Formula & Symmetry & System & Theory & Remark & Result \\
\hline
intermetallic CoPt$_{2}$Pd & R-3m, rhombohedral & (11-20)-oriented surface, 8.1 Å thick & HSE06 & - & net magnetic moment 0.87 μB/atom \\
InAl$_{4}$PSb$_{4}$ & I-4, tetragonal & - & r2SCAN & - & computed widest gap near the Fermi level 1.537 eV; computed gap between filled and empty levels 1.537 eV \\
intermetallic Ni$_{4}$Cu$_{3}$Zn & I4/mmm, tetragonal & (100)-oriented surface, 7.9 Å thick & r2SCAN & doubtful & density of states within about 0.2 eV of the Fermi level 1.380 states/eV per atom \\
intermetallic Au$_{2}$Cu$_{4}$Sn$_{3}$Bi$_{3}$ & P3m1, trigonal & neutral B at an interstitial site (B$_{\mathrm{i}}$), supercell size: 36 atoms & r2SCAN & - & largest shift of a host atom 2.622 Å \\
Hf2ZrC2N & P3m1 & (11-20) surface, 6.5 Å film & r2SCAN & - & surface energy 3.45 J/m2 \\
Hf$_{4}$CN$_{3}$ & P4/mmm, tetragonal & (110)-oriented surface, 4.5 Å thick & HSE06 & - & work function 2.86 eV \\
Zr3NbN4 & R-3m & (11-20) surface, 8.0 Å film & HSE06 & - & computed band gap 0.00 eV \\
Ga$_{2}$PbBr$_{6}$ (gallium lead bromide) & R3, rhombohedral & neutral Br vacancy (V$_{\mathrm{Br}}$) (site 2 of 2), supercell size: 36 atoms & r2SCAN+D3(BJ) & - & mean outward shift of the defect site's first shell of neighbours -0.430 Å; largest shift of a host atom 0.487 Å \\
Li$_{3}$OsO$_{4}$ (lithium osmium oxide) & C2/m, monoclinic & - & SevenNet-l3i5 (machine-learned potential) & not the ground state; without LO-TO splitting & highest zone-center phonon frequency 690 cm-1 \\
intermetallic NbW$_{2}$Mo$_{3}$ & Cmmm, orthorhombic & (010)-oriented surface, 19.0 Å thick & HISS & - & work function 3.69 eV \\
In$_{5}$GaP$_{6}$ (indium gallium phosphide) & C222, orthorhombic & neutral P vacancy (V$_{\mathrm{P}}$) (next to 1 Ga and 3 In), supercell size: 24 atoms & HSE06 & doubtful & net spin moment of the cell 0.000 μB; largest spin moment on one atom 0.000 μB \\
Cd$_{2}$Hg$_{2}$Zn$_{3}$Te$_{7}$ (cadmium mercury zinc telluride) & Cm, monoclinic & neutral Te vacancy (V$_{\mathrm{Te}}$) (site 5 of 7), pure-element reservoirs, 42-atom supercell & PET-MAD-S 1.6 (machine-learned potential) & - & formation energy 1.88 eV \\